r2SCAN gives BaAl<sub>2</sub>SiS<sub>6</sub> (P1, no. 1) (remark: signs depend on the cell's orientation) a piezoelectric charge coefficient d11 of 1.8 pC/N, a piezoelectric charge coefficient d12 of 0.4 pC/N, a piezoelectric charge coefficient d13 of 2.3 pC/N, a piezoelectric charge coefficient d14 of -1.2 pC/N, a piezoelectric charge coefficient d15 of -22.4 pC/N and a piezoelectric charge coefficient d16 of 7.7 pC/N. r²SCAN + SOC predicts that holes in YbPo (Fm-3m) (remark: The undoped crystal's own electrons and holes change the coefficient by 10 μV/K or more up to 10²¹ per cm³ at 300 K, up to 10²¹ at 600 K and up to 10²¹ at 900 K, and the second set's often at heavier doping and lower temperature too. Those values, of which some even have their sign reversed, hang on the overlap, and on giving electrons and holes the same relaxation time. r2SCAN can close a real gap. HSE06 gives these bands a gap of 0.45 eV; The holes are so heavy that they may hop rather than move in bands, which the calculation assumes) has a Seebeck coefficient at 600 K and a carrier concentration of 1e+18 cm⁻³ of -76 μV K⁻¹, a Seebeck coefficient at 600 K and a carrier concentration of 1e+19 cm⁻³ of -76 μV K⁻¹, a Seebeck coefficient at 600 K and a carrier concentration of 1e+20 cm⁻³ of -77 μV K⁻¹ and a Seebeck coefficient at 600 K and a carrier concentration of 1e+21 cm⁻³ of -86 μV K⁻¹.